First-principles data

| compound | symmetry | method | remark | result |
|---|---|---|---|---|
| NiAl(110) on LaScO3(100) (orthorhombic perovskite structure) | - | r2SCAN+rVV10 | this method failed a lab check: a work of adhesion's change between two substrates | ideal work of separation 1.54 J m-2; work of adhesion (capped at twice the metal surface energy) 1.54 J m-2; Young's contact angle 103 deg |
| Na7Al3O8 | P-1, #2 | r2SCAN meta-GGA | - | bulk elastic modulus 68 GPa |
| GaN channel with a Be0.6Ta0.4O1.6 dielectric | - | r2SCAN with hybrid band edges | a learned potential made the glass; this method failed a lab check: barrier for electrons | conduction-band offset ΔE_c (Be0.6Ta0.4O1.6 relative to GaN) 1.81 eV |
| amorphous Y2Zr2O7 on 4H-SiC | - | r2SCAN meta-GGA | a learned potential made the glass | insulator density 5.11 g/cc; high-frequency dielectric constant of the insulator 4.06 |